First-principles data

With GAM, we obtain for AgHg2AlTe4 in I-42m a formation energy per atom of -0.1 eV/atom. With hybrid DFT (HSE06), we obtain for Ti6In2N in Fm-3m (remark: doubtful: it includes the strain energy of another functional's geometry) a formation energy per atom of -0.6 eV/atom.